Computed values

According to r2SCAN meta-GGA, V_O near the a-ZrO2/a-Al2O3 interface (z = 0.1 Å into amorphous Al2O3, with z = 0 at interface 1) (remark: one site in one model; the glass itself may hold the carrier; the defect moves or rebonds away from this site; a lower structure may be missing; the same calculation in HSE06 missed its lab check) has a transition level above valence band of amorphous ZrO2 (+2/+1) of 3.65 eV.